Simulation summary

According to RPBE, a two-dimensional crystal of Al2PN (remark: doubtful: the cell and its end members may not have kept one structure) has a mixing enthalpy ΔH_mix with respect to AlN and AlP in the same 2D structure of 178.4 meV atom⁻¹.
At the SevenNet-0 (machine-learned potential) level, a two-dimensional crystal of Al4P3N (remark: doubtful: the cell and its end members may not have kept one structure) shows a mixing enthalpy ΔH_mix with respect to AlN and AlP in the same 2D structure of 102.9 meV atom⁻¹.